{"formula": "KLaTe2", "sg": "R-3m", "xc": "r²SCAN+rVV10", "La quadrupolar coupling constant C_Q (absolute value) [MHz]": 8.35, "highest-frequency La NQR line [MHz]": 1.79, "EFG tensor eigenvalue V_zz for Te [×10²¹ V/m²]": 0.29, "quadrupole asymmetry parameter for tellurium": 0.00}